Relaxed structures from a DFT study of interstitial O near the interface of ZrO2/SiO2 on Si(001)

They can include metastable forms and reference structures, such as a clean host or a free molecule. Learned potentials proposed many of the starting structures, and made any amorphous part.

A periodic cell (H4O131Si122Zr33), relaxed in r2SCAN:
290
Lattice="10.8885 0 0 0 10.8885 0 1.0815 -0.3679 38.1182" pbc="T T T"
O 2.875 2.745 0.157
Si 4.053 3.872 0.295
O 8.332 8.125 0.25
Si 9.473 9.282 0.304
Si 1.612 1.748 0.431
Si 2.01 7.057 0.399
Si 4.114 9.39 0.439
Si 7.52 1.813 0.584
Si 9.186 3.603 0.628
Si 7.223 6.98 0.568
Si 2.84 0.063 1.632
Si 0.258 8.161 1.576
Si 8.493 0.04 1.741
Si 5.688 2.798 1.673
Si 3.044 5.474 1.738
Si 5.642 8.212 1.782
Si 0.115 2.782 1.863
Si 8.328 5.393 1.857
Si 4.284 1.392 2.996
Si 9.806 6.81 3.039
Si 1.544 9.547 3.026
Si 1.574 4.171 3.089
Si 7.045 9.593 3.078
Si 9.797 1.316 3.215
Si 6.934 4.111 3.196
Si 4.349 6.816 3.157
Si 5.639 0.044 4.413
Si 2.939 2.75 4.398
Si 2.922 8.203 4.416
Si 8.415 8.182 4.4
Si 0.266 -0.035 4.517
Si 8.36 2.717 4.473
Si 0.234 5.5 4.473
Si 5.651 5.479 4.565
Si 1.617 1.386 5.815
Si 6.992 1.375 5.816
Si 4.258 4.092 5.832
Si 9.745 4.104 5.805
Si 7.067 6.849 5.833
Si 1.581 6.858 5.817
Si 9.746 9.514 5.824
Si 4.296 9.556 5.793
Si 8.371 0.008 7.147
Si 2.959 0.03 7.189
Si 0.224 2.739 7.163
Si 5.645 2.742 7.17
Si 2.92 5.482 7.169
Si 8.402 5.462 7.193
Si 0.214 8.172 7.194
Si 5.671 8.203 7.169
Si 9.726 1.372 8.509
Si 1.57 4.126 8.525
Si 7.007 4.095 8.53
Si 4.304 6.82 8.526
Si 1.578 9.54 8.532
Si 7.036 9.557 8.538
Si 4.322 1.39 8.556
Si 9.752 6.82 8.569
Si 5.701 0.035 9.902
Si 11.064 -0.011 9.865
Si 8.354 2.717 9.886
Si 2.962 2.794 9.871
Si 5.657 5.456 9.898
Si 11.104 5.453 9.919
Si 2.957 8.189 9.89
Si 8.374 8.186 9.913
Si 1.569 1.39 11.11
Si 9.69 4.094 11.232
Si 4.36 9.545 11.233
Si 7.033 1.368 11.323
Si 4.324 4.113 11.309
Si 1.591 6.829 11.254
Si 6.997 6.825 11.261
Si 9.712 9.546 11.304
Si 2.974 0.094 12.438
Si 11.066 2.665 12.472
Si 2.969 5.52 12.642
Si 8.345 5.468 12.616
Si 11.114 8.181 12.617
Si 8.334 -0.03 12.735
Si 5.683 2.736 12.697
Si 5.685 8.19 12.669
Si 1.534 4.048 13.753
Si 1.674 9.615 13.782
Si 4.284 1.317 13.972
Si 9.789 1.333 13.968
Si 9.738 6.823 13.975
Si 7.018 4.127 14.072
Si 4.259 6.923 14.084
Si 7.004 9.49 14.195
Si 2.627 2.521 15.108
Si 10.944 5.191 15.117
Si 0.561 0.189 15.201
Si 8.733 2.975 15.234
Si 3.28 8.774 15.257
Si 5.095 10.405 15.284
Si 5.852 5.771 15.354
Si 8.241 7.854 15.5
O 1.571 1.394 15.655
O 9.851 4.091 15.725
O 7.061 6.772 15.81
H 0.848 5.819 16.197
O 3.06 3.334 16.447
O 8.18 2.201 16.564
O 11.196 10.245 16.596
H 5.369 -0.051 16.685
O 2.483 8.639 16.718
O 5.109 5.415 16.762
O 8.908 8.115 16.988
Si 1.281 9.357 17.566
O 6.477 3.567 17.942
Si 2.586 3.39 17.994
O 10.023 5.927 18.019
Si 7.862 2.735 18.059
O 1.065 3.992 18.106
Si 5.307 4.661 18.168
Si 9.779 7.517 18.231
O 11.22 8.251 18.266
O 9.226 3.489 18.549
O 2.66 1.907 18.608
O 3.822 4.215 18.679
Si 10.502 4.514 18.677
O 1.972 10.26 18.715
O 7.459 1.525 19.025
O 5.928 5.593 19.34
Si 2.062 0.755 19.553
O 8.993 7.753 19.659
O 11.45 1.252 19.943
O 6.64 10.108 20.026
O 10.74 4.772 20.248
Si 7.529 0.566 20.308
O 9.118 0.251 20.501
O 2.944 0.566 20.891
Si 6.377 5.208 20.85
Si 10.387 1.022 21.115
O 7.829 4.563 21.111
Si 9.194 8.013 21.254
Zr 5.964 8.823 21.355
O 5.299 4.154 21.488
O 6.357 6.672 21.566
O 10.386 8.963 21.593
O 7.069 1.227 21.701
O 3.263 5.747 21.736
O 10.029 2.413 21.933
Zr 9.728 4.472 21.861
O 4.117 8.23 21.959
O 9.328 6.612 22.118
O 7.854 8.606 22.071
O 2.866 3.134 22.2
O 1.527 7.647 22.243
Si 3.907 4.354 22.251
O 11.042 0.279 22.404
Si 3.005 7.164 22.457
O 5.323 10.319 22.633
Zr 3.17 1.015 22.811
O 11.308 4.813 23.201
Zr 0.673 9.212 23.188
Zr 7.584 6.641 23.39
O 2.563 9.948 23.36
Zr 6.584 0.857 23.604
O 4.896 1.964 23.674
O 1.619 1.797 23.816
O 3.867 4.576 23.909
O 6.47 5.014 23.914
Zr 10.435 1.528 24.045
O 8.864 4.87 23.994
O 8.416 1.992 24.076
O 3.335 7.185 24.126
O 5.88 7.622 24.119
Zr 1.86 3.819 24.22
Zr 4.422 9.197 24.216
Zr 10.429 6.013 24.82
O 11.46 7.827 24.774
O 10.639 10.592 24.834
O 8.727 7.453 24.863
O 6.249 10.136 24.947
Zr 7.523 3.619 25.123
Zr 5.029 5.932 25.081
O 3.728 0.301 25.173
O 10.991 3.088 25.329
O 6.591 1.668 25.635
O 1.385 5.46 25.558
Zr 4.542 2.201 25.827
O 2.714 3.02 25.988
O 5.597 4.009 26.044
Zr 2.136 7.299 26.131
O 3.723 8.741 26.133
O 6.706 6.262 26.433
O 3.762 6.014 26.633
O 8.595 9.751 26.615
O 9.787 5.992 26.704
Zr 6.794 -0.248 26.848
Zr 8.297 7.579 26.879
Zr 10.514 10.394 26.909
O 1.478 0.779 26.997
O 8.009 3.739 27.028
O 1.292 9.119 27.005
Zr 3.038 10.452 27.028
O 9.929 1.451 27.117
Zr 0.941 2.731 27.235
O 4.724 0.869 27.466
O 6.469 8.816 27.687
Zr 6.498 4.897 28.016
O 9.984 7.956 28.127
O 1.872 6.846 28.189
O 7.285 1.093 28.31
O 10.395 3.917 28.324
O 2.245 3.757 28.448
Zr 8.899 2.467 28.52
O 4.898 3.644 28.577
Zr 3.363 5.461 28.639
O 8.033 6.172 28.676
Zr 9.971 5.87 28.884
O 5.219 6.379 28.989
O 2.817 9.649 29.011
O 10.615 10.343 29.028
Zr 0.845 8.518 29.135
Zr 5.606 1.842 29.346
O 0.862 1.88 29.529
O 7.29 3.42 29.519
Zr 5.777 8.325 29.552
O 5.406 10.492 29.83
O 3.712 1.489 30.03
O 11.049 6.966 30.279
Zr 2.341 2.959 30.358
O 9.214 1.874 30.464
O 2.89 5.114 30.531
O 7.414 8.251 30.527
Zr 3.585 10.343 30.697
Zr 10.892 0.482 30.772
O 9.545 4.636 30.93
O 4.437 8.48 31.102
O 0.97 9.383 31.054
O 5.847 2.478 31.417
Zr 7.927 3.216 31.532
O 6.699 5.189 31.67
O 1.946 0.892 31.79
O 1.07 3.705 31.833
Si 7.711 8.433 32.105
O 3.524 3.389 32.235
Si 10.581 4.496 32.158
Zr 11.168 7.898 32.346
O 2.419 7.218 32.449
O 9.174 7.883 32.384
O 9.869 0.078 32.472
O 7.442 9.974 32.496
Si 4.837 2.593 32.693
Zr 2.524 5.184 32.66
O 7.81 1.716 32.818
O 11.216 5.83 32.801
O 7.614 4.896 32.853
O 6.529 7.606 32.929
O 3.166 9.855 32.913
Si 8.396 0.251 33.12
O 4.255 1.122 33.087
Si 2.732 0.505 33.184
O 4.735 5.958 33.25
Zr 4.06 7.979 33.203
O 9.856 3.533 33.273
Si 6.384 5.983 33.339
O 5.455 3.325 34.019
O 11.175 8.712 34.16
O 1.902 0.843 34.494
O 2.393 5.218 34.624
O 8.25 0.074 34.742
Si 9.98 3.464 34.93
O 7.011 6.029 34.87
O 3.34 7.642 35.04
O 11.511 2.942 35.328
O 9.525 4.94 35.411
O 8.807 2.507 35.463
O 3.493 2.574 35.516
O 9.207 7.501 35.486
Si 1.957 1.998 35.644
Si 5.122 2.821 35.557
Si 10.715 8.139 35.593
O 6.203 1.59 35.71
Si 8.407 6.104 35.715
Si 2.387 6.46 35.661
Si 7.815 1.254 35.76
O 11.761 6.958 35.959
O 5.451 3.821 36.806
O 10.803 9.232 36.823
O 1.888 1.28 37.098
O 2.843 5.895 37.116
O 7.887 5.971 37.246
O 8.151 0.79 37.262
H 5.849 9.591 37.348
H 10.729 3.698 37.421
O 4.115 7.886 38.077

A periodic cell (H4O131Si122Zr33), relaxed in r2SCAN:
290
Lattice="10.8885 0 0 0 10.8885 0 1.0815 -0.3679 38.1182" pbc="T T T"
O 2.848 2.75 0.23
O 8.33 8.124 0.225
Si 4.043 3.86 0.333
Si 9.444 9.311 0.294
Si 2.018 7.081 0.417
Si 1.596 1.731 0.474
Si 7.226 6.967 0.515
Si 4.126 9.412 0.462
Si 7.54 1.817 0.604
Si 9.206 3.595 0.64
Si 0.246 8.183 1.562
Si 2.845 0.065 1.665
Si 5.69 2.787 1.684
Si 8.486 0.039 1.77
Si 8.33 5.397 1.834
Si 3.039 5.483 1.752
Si 5.654 8.197 1.765
Si 0.111 2.775 1.902
Si 4.289 1.391 3.018
Si 9.801 6.817 3.026
Si 1.539 9.544 3.037
Si 1.575 4.174 3.105
Si 7.04 9.579 3.085
Si 9.793 1.309 3.243
Si 6.942 4.113 3.19
Si 4.357 6.818 3.159
Si 5.638 0.034 4.424
Si 2.942 2.754 4.412
Si 2.923 8.2 4.42
Si 8.417 8.179 4.404
Si 0.271 -0.039 4.535
Si 8.357 2.719 4.483
Si 0.227 5.508 4.472
Si 5.658 5.477 4.565
Si 1.62 1.387 5.826
Si 6.99 1.372 5.821
Si 4.264 4.095 5.838
Si 9.744 4.108 5.81
Si 7.069 6.847 5.838
Si 1.58 6.857 5.819
Si 9.746 9.51 5.833
Si 4.292 9.553 5.802
Si 2.96 0.029 7.198
Si 8.372 0.007 7.152
Si 0.224 2.741 7.167
Si 5.645 2.74 7.176
Si 2.92 5.483 7.172
Si 8.402 5.461 7.2
Si 0.215 8.17 7.2
Si 5.671 8.2 7.173
Si 9.726 1.372 8.513
Si 1.571 4.126 8.529
Si 7.008 4.093 8.535
Si 4.303 6.819 8.531
Si 1.577 9.539 8.538
Si 7.036 9.556 8.541
Si 4.323 1.39 8.563
Si 9.753 6.818 8.575
Si 5.702 0.033 9.907
Si 11.063 -0.011 9.869
Si 8.354 2.716 9.89
Si 2.961 2.793 9.876
Si 5.656 5.454 9.901
Si 11.105 5.451 9.923
Si 2.957 8.189 9.895
Si 8.375 8.186 9.916
Si 1.568 1.39 11.114
Si 9.69 4.093 11.235
Si 4.36 9.544 11.236
Si 7.033 1.367 11.327
Si 4.324 4.112 11.313
Si 1.591 6.828 11.257
Si 6.997 6.824 11.263
Si 9.711 9.546 11.307
Si 2.974 0.094 12.441
Si 11.065 2.664 12.475
Si 2.969 5.519 12.645
Si 8.345 5.468 12.617
Si 11.114 8.18 12.619
Si 8.333 -0.031 12.739
Si 5.683 2.735 12.7
Si 5.685 8.189 12.67
Si 1.533 4.047 13.755
Si 1.674 9.615 13.783
Si 4.284 1.317 13.976
Si 9.789 1.333 13.971
Si 9.737 6.822 13.976
Si 7.018 4.128 14.071
Si 4.258 6.923 14.085
Si 7.003 9.49 14.198
Si 2.626 2.519 15.109
Si 10.943 5.19 15.118
Si 0.561 0.188 15.203
Si 8.732 2.977 15.234
Si 3.28 8.772 15.258
Si 5.094 10.403 15.287
Si 5.851 5.77 15.353
Si 8.239 7.853 15.5
O 1.571 1.393 15.658
O 9.85 4.091 15.727
O 7.059 6.77 15.812
H 0.847 5.819 16.198
O 3.059 3.336 16.447
O 8.174 2.203 16.562
O 11.195 10.242 16.597
H 5.367 -0.054 16.689
O 2.48 8.633 16.718
O 5.106 5.413 16.759
O 8.907 8.115 16.986
Si 1.28 9.353 17.565
O 6.471 3.566 17.947
Si 2.584 3.39 17.992
O 10.019 5.925 18.017
Si 7.857 2.734 18.057
O 1.061 3.988 18.106
Si 5.302 4.662 18.166
Si 9.776 7.515 18.229
O 11.218 8.249 18.268
O 9.222 3.487 18.549
O 2.662 1.906 18.604
O 3.817 4.217 18.679
Si 10.498 4.512 18.674
O 1.974 10.257 18.712
O 7.455 1.52 19.019
O 5.922 5.598 19.335
Si 2.061 0.754 19.546
O 8.987 7.751 19.655
O 11.446 1.252 19.927
O 6.635 10.103 20.019
O 10.736 4.771 20.246
Si 7.526 0.56 20.3
O 9.115 0.245 20.49
Si 6.371 5.207 20.845
O 2.939 0.565 20.887
Si 10.385 1.019 21.099
O 7.823 4.561 21.104
Si 9.185 8.01 21.25
Zr 5.957 8.821 21.35
O 5.292 4.151 21.479
O 6.35 6.669 21.564
O 10.377 8.959 21.592
O 7.068 1.221 21.694
O 3.257 5.747 21.729
O 10.022 2.408 21.92
Zr 9.72 4.471 21.855
O 4.111 8.229 21.96
O 9.318 6.609 22.112
O 7.845 8.605 22.067
O 2.858 3.133 22.192
Si 3.901 4.352 22.242
O 1.521 7.645 22.238
O 11.045 0.277 22.386
Si 2.998 7.162 22.454
O 5.315 10.318 22.627
Zr 3.162 1.011 22.807
O 11.302 4.816 23.193
Zr 0.664 9.209 23.183
Zr 7.576 6.638 23.388
O 2.555 9.946 23.358
Zr 6.577 0.857 23.596
O 4.889 1.965 23.666
O 1.608 1.797 23.807
O 3.859 4.574 23.9
O 6.464 5.009 23.906
Zr 10.424 1.525 24.021
O 8.857 4.869 23.99
O 8.407 1.996 24.065
O 3.327 7.182 24.123
O 5.872 7.619 24.116
Zr 1.853 3.818 24.206
Zr 4.416 9.195 24.21
Zr 10.423 6.011 24.818
O 11.457 7.822 24.77
O 10.617 10.589 24.812
O 8.724 7.452 24.856
O 6.248 10.132 24.939
Zr 7.519 3.618 25.12
Zr 5.019 5.927 25.074
O 3.729 0.298 25.164
O 10.971 3.092 25.308
O 6.586 1.665 25.629
O 1.38 5.455 25.557
Zr 4.535 2.198 25.82
O 2.705 3.012 25.972
O 5.59 4.005 26.033
Zr 2.135 7.293 26.129
O 3.714 8.743 26.13
O 6.702 6.255 26.42
O 3.763 6.011 26.633
O 8.594 9.749 26.607
O 9.774 5.983 26.7
Zr 6.795 -0.249 26.836
O 1.463 0.778 26.939
Zr 8.29 7.575 26.872
Zr 10.511 10.404 26.891
O 7.994 3.733 27.033
O 1.277 9.115 26.997
Zr 3.021 10.449 27.02
O 9.914 1.458 27.106
Zr 0.917 2.733 27.201
O 4.719 0.861 27.458
O 6.476 8.815 27.683
Zr 6.488 4.893 28.001
O 9.968 7.938 28.134
O 1.893 6.869 28.2
O 7.278 1.096 28.305
O 10.381 3.915 28.328
O 2.215 3.807 28.402
Zr 8.894 2.464 28.531
O 4.892 3.627 28.562
Zr 3.367 5.491 28.663
O 8.007 6.176 28.669
Zr 9.944 5.864 28.89
O 5.228 6.385 28.98
O 2.787 9.673 29.009
O 10.597 10.335 29.009
Zr 11.712 8.512 29.132
Zr 5.599 1.833 29.325
O 0.875 1.839 29.43
O 7.284 3.43 29.551
Zr 5.793 8.325 29.551
O 5.415 10.486 29.833
O 3.704 1.477 30.006
Zr 2.307 2.944 30.244
O 11.046 6.943 30.275
O 9.255 1.866 30.451
O 2.994 5.065 30.554
O 7.407 8.212 30.563
Zr 3.584 10.34 30.692
Zr 10.882 0.476 30.752
O 9.466 4.681 30.922
O 0.926 9.367 31.047
O 4.423 8.461 31.07
O 5.838 2.466 31.409
Zr 7.915 3.231 31.563
O 1.004 3.76 31.604
O 1.924 0.888 31.786
Si 10.557 4.512 32.093
Si 7.7 8.384 32.145
O 3.564 3.268 32.175
O 7.026 4.884 32.297
O 9.85 0.054 32.438
O 9.162 7.83 32.42
Zr 11.165 7.884 32.352
O 2.391 7.204 32.469
O 7.43 9.924 32.545
Si 4.934 2.462 32.741
Zr 2.496 5.138 32.707
O 7.781 1.683 32.821
O 11.208 5.803 32.797
O 6.495 7.552 32.942
O 3.127 9.83 32.855
O 4.285 1.018 33.045
Si 8.393 0.222 33.12
Si 2.71 0.486 33.181
O 9.843 3.549 33.234
O 4.712 5.909 33.224
Zr 4.041 7.965 33.174
Si 6.363 5.915 33.32
O 2.705 3.118 33.374
O 5.423 3.233 34.071
O 11.174 8.736 34.15
O 1.956 0.686 34.566
O 8.31 0.056 34.746
O 2.322 5.368 34.652
O 7.213 5.815 34.712
Si 10.054 3.426 34.901
O 3.404 7.716 35.051
O 11.566 2.849 35.284
O 8.85 2.503 35.431
O 9.688 4.908 35.44
O 9.255 7.467 35.451
Si 5.145 2.731 35.628
Si 10.716 8.206 35.6
O 6.272 1.545 35.743
Si 1.991 1.883 35.676
O 3.556 2.387 35.679
Si 8.521 6.037 35.668
Si 2.412 6.576 35.696
Si 7.887 1.236 35.767
O 11.823 7.128 36.069
O 5.468 3.772 36.842
O 10.709 9.321 36.814
O 2.882 5.941 37.119
O 1.845 1.231 37.158
O 7.92 5.956 37.176
O 8.241 0.787 37.266
H 10.77 3.643 37.425
H 5.853 9.625 37.372
O 4.121 7.915 38.103

A periodic cell (H4O131Si122Zr33, charge -1, net moment 1 μB), relaxed in r2SCAN:
290
Lattice="10.8885 0 0 0 10.8885 0 1.0815 -0.3679 38.1182" pbc="T T T"
O 2.833 2.718 0.239
Si 4.013 3.842 0.283
O 8.299 8.13 0.254
Si 9.465 9.259 0.27
Si 1.558 1.721 0.403
Si 1.957 6.981 0.367
Si 7.166 6.973 0.375
Si 4.056 9.349 0.383
Si 7.51 1.795 0.54
Si 9.18 3.574 0.595
Si 2.798 0.025 1.609
Si 0.221 8.111 1.58
Si 8.464 0.013 1.73
Si 5.662 2.757 1.666
Si 8.262 5.383 1.749
Si 5.611 8.172 1.71
Si 3.007 5.435 1.757
Si 0.074 2.745 1.874
Si 4.247 1.35 2.969
Si 9.737 6.765 2.991
Si 1.51 9.51 3.009
Si 7.006 9.547 3.029
Si 1.538 4.128 3.085
Si 6.911 4.099 3.149
Si 4.328 6.797 3.125
Si 9.756 1.282 3.213
Si 5.606 0.002 4.392
Si 2.909 2.707 4.398
Si 8.372 8.146 4.381
Si 2.895 8.174 4.407
Si 8.324 2.701 4.46
Si 0.176 5.465 4.452
Si 5.623 5.45 4.543
Si 0.232 10.815 4.512
Si 1.582 1.347 5.81
Si 6.956 1.343 5.792
Si 4.232 4.061 5.814
Si 9.71 4.072 5.802
Si 1.54 6.822 5.79
Si 7.031 6.816 5.822
Si 4.266 9.525 5.784
Si 9.708 9.474 5.809
Si 8.337 -0.024 7.138
Si 2.929 -0.004 7.191
Si 5.613 2.708 7.165
Si 11.08 2.706 7.164
Si 2.884 5.448 7.157
Si 8.367 5.431 7.194
Si 11.069 8.137 7.188
Si 5.639 8.169 7.168
Si 9.692 1.338 8.505
Si 1.54 4.093 8.524
Si 6.976 4.059 8.528
Si 4.269 6.786 8.519
Si 1.547 9.505 8.527
Si 7.005 9.525 8.535
Si 4.29 1.359 8.556
Si 9.721 6.787 8.569
Si 5.671 0.004 9.909
Si 11.033 -0.044 9.868
Si 8.326 2.684 9.893
Si 2.931 2.763 9.881
Si 5.624 5.423 9.9
Si 11.074 5.419 9.926
Si 2.927 8.156 9.894
Si 8.345 8.154 9.921
Si 1.536 1.357 11.118
Si 9.662 4.059 11.243
Si 4.332 9.511 11.238
Si 7.004 1.337 11.331
Si 4.296 4.083 11.318
Si 1.564 6.797 11.258
Si 6.967 6.787 11.268
Si 9.685 9.514 11.309
Si 2.944 0.062 12.452
Si 11.039 2.632 12.494
Si 8.313 5.428 12.638
Si 11.089 8.148 12.626
Si 8.309 -0.061 12.745
Si 5.658 2.709 12.713
Si 2.943 5.494 12.657
Si 5.659 8.157 12.681
Si 1.512 4.02 13.767
Si 1.647 9.582 13.794
Si 4.257 1.289 13.981
Si 9.759 1.298 13.988
Si 9.715 6.788 13.98
Si 6.988 4.089 14.105
Si 4.233 6.897 14.101
Si 6.985 9.456 14.204
Si 2.608 2.502 15.137
Si 10.92 5.16 15.138
Si 0.537 0.154 15.226
Si 8.703 2.927 15.283
Si 3.258 8.755 15.281
Si 5.08 10.381 15.292
Si 5.821 5.744 15.391
Si 8.234 7.823 15.523
O 1.545 1.368 15.638
O 9.825 4.056 15.711
O 7.045 6.744 15.794
H 0.83 5.795 16.206
O 3.04 3.305 16.468
O 8.177 2.149 16.609
O 11.188 10.22 16.615
H 5.362 -0.069 16.688
O 2.474 8.639 16.734
O 5.074 5.424 16.791
O 8.911 8.081 16.987
Si 1.276 9.349 17.614
O 6.489 3.588 17.874
Si 2.576 3.363 18.035
O 10.022 5.902 18.015
Si 7.848 2.728 18.107
O 1.06 3.981 18.112
Si 5.311 4.653 18.202
Si 9.774 7.488 18.261
O 11.219 8.22 18.263
O 9.231 3.474 18.541
O 2.645 1.876 18.625
O 3.828 4.183 18.687
Si 10.5 4.502 18.724
O 1.966 10.256 18.742
O 7.384 1.57 19.097
O 5.944 5.573 19.356
Si 2.068 0.742 19.626
O 8.982 7.747 19.659
O 0.568 1.238 19.991
O 6.626 10.122 20.067
O 10.746 4.774 20.272
Si 7.509 0.576 20.374
O 9.112 0.29 20.467
O 2.963 0.557 20.938
Si 6.411 5.219 20.887
O 7.857 4.553 21.091
Si 10.366 1.032 21.155
Si 9.214 8.026 21.264
Zr 5.973 8.843 21.44
O 5.319 4.175 21.51
O 10.437 8.959 21.528
O 6.409 6.694 21.563
O 3.278 5.752 21.74
O 7.095 1.209 21.783
O 4.113 8.232 21.849
O 10.027 2.436 21.942
Zr 9.741 4.483 21.929
O 9.337 6.623 22.111
O 7.903 8.639 22.096
O 2.905 3.135 22.229
O 1.54 7.652 22.235
Si 3.928 4.37 22.286
O 10.964 0.267 22.448
Si 3.025 7.185 22.441
O 5.335 10.331 22.71
Zr 3.198 1.03 22.894
O 11.328 4.833 23.22
Zr 0.672 9.203 23.196
Zr 7.625 6.689 23.433
O 2.555 9.941 23.364
Zr 6.608 0.86 23.718
O 4.928 1.989 23.714
O 1.603 1.806 23.808
O 3.877 4.613 23.93
O 6.497 5.059 23.909
O 8.884 4.891 24
Zr 10.431 1.527 24.118
O 8.428 2.016 24.112
O 3.371 7.229 24.104
O 5.902 7.683 24.081
Zr 1.871 3.83 24.255
Zr 4.417 9.233 24.278
O 11.471 7.811 24.764
Zr 10.431 6.005 24.896
O 8.756 7.478 24.9
O 10.618 10.58 24.857
O 3.703 0.338 25.139
Zr 5.063 5.966 25.089
O 6.208 10.164 25.076
Zr 7.522 3.646 25.169
O 10.999 3.123 25.35
O 1.408 5.472 25.591
O 6.603 1.712 25.68
Zr 4.568 2.229 25.883
O 2.726 3.025 25.989
O 5.599 4.044 26.031
Zr 2.154 7.321 26.139
O 3.729 8.771 26.155
O 6.741 6.258 26.427
O 3.792 6.042 26.622
O 8.545 9.777 26.684
O 9.769 5.977 26.754
Zr 8.288 7.619 26.946
Zr 10.47 10.421 26.946
O 1.449 0.808 26.96
O 1.276 9.141 26.974
Zr 2.994 10.481 27.033
Zr 6.7 10.572 27.032
O 9.915 1.486 27.13
O 8.021 3.773 27.058
Zr 0.945 2.758 27.289
O 4.709 0.854 27.462
O 6.467 8.709 27.761
Zr 6.52 4.913 28.058
O 10.018 7.963 28.114
O 1.939 6.895 28.176
O 7.282 1.138 28.335
O 2.291 3.773 28.436
O 10.404 3.952 28.375
O 4.936 3.623 28.546
Zr 8.906 2.485 28.584
Zr 3.402 5.492 28.639
O 8.008 6.272 28.749
Zr 9.965 5.898 28.946
O 5.268 6.345 29.038
O 2.807 9.685 28.967
O 10.636 10.364 29.016
Zr 0.874 8.547 29.116
Zr 5.624 1.853 29.402
O 0.899 1.895 29.469
O 7.324 3.5 29.579
Zr 6.033 8.231 29.764
O 5.452 10.48 29.757
O 3.732 1.492 30.045
O 7.863 8.907 30.169
O 11.13 6.978 30.255
Zr 2.342 2.976 30.371
O 9.277 1.867 30.46
O 2.858 5.127 30.494
Zr 3.649 10.297 30.652
Zr 10.896 0.525 30.762
O 9.546 4.727 30.961
O 1.048 9.44 31.006
O 4.53 8.526 31.115
O 5.869 2.434 31.432
Zr 7.888 3.349 31.645
O 6.913 7.286 31.716
Si 7.987 8.555 31.75
O 1.914 0.995 31.79
O 1.064 3.738 31.828
O 3.562 3.421 32.183
Si 10.619 4.58 32.163
O 6.916 4.863 32.315
O 9.38 8.022 32.265
Zr 11.352 7.955 32.334
O 2.448 7.275 32.41
O 9.911 0.113 32.486
O 7.516 9.906 32.534
Zr 2.677 5.3 32.605
Si 4.849 2.627 32.687
O 11.246 5.897 32.826
O 7.831 1.731 32.871
O 4.692 6.015 32.894
O 3.147 9.911 32.854
Si 8.418 0.249 33.104
Si 2.725 0.549 33.136
O 4.24 1.181 33.133
Si 6.393 6.309 33.082
O 9.797 3.664 33.288
Zr 4.122 8.079 33.366
O 5.957 7.794 33.867
O 5.408 3.337 34.053
O 11.352 8.754 34.193
O 7.454 5.93 34.387
O 1.912 0.828 34.488
O 2.401 5.16 34.612
O 8.3 0.094 34.749
Si 9.995 3.508 34.923
O 3.291 7.594 35.154
O 11.501 2.918 35.327
O 9.313 7.568 35.45
O 8.806 2.575 35.498
Si 5.106 2.806 35.546
O 9.696 4.97 35.539
Si 8.541 6.146 35.517
Si 1.943 1.981 35.614
O 3.484 2.542 35.607
Si 10.824 8.157 35.567
Si 7.833 1.288 35.709
O 6.215 1.607 35.743
Si 2.363 6.378 35.651
O 11.769 6.932 36.049
O 5.418 3.803 36.834
O 10.868 9.244 36.841
O 7.83 6.08 37.027
O 1.837 1.267 37.097
O 2.797 5.771 37.138
O 8.157 0.794 37.233
H 5.762 9.547 37.282
H 10.799 3.635 37.413
O 4.054 7.826 38.105
